Calculated properties

With HSE06, we obtain for MnInMoF$_{6}$ in P-31c an electronic dielectric constant of 2.55, a refractive index of 1.60, a birefringence Δn of 0.021, a below-gap reflectance of 0.053 and an electronic part of the polarisability (α$_{el}$) of 13.0 Å³ per formula unit.